DFT results

Al3P2As in No. 156, +1.5% biaxial strain in the (10-10) plane | GFN1-xTB (tight binding) | total energy per atom referenced to zero strain: 3.804 meV per atom | mean in-plane stress (negative in compression): 1.840 GPa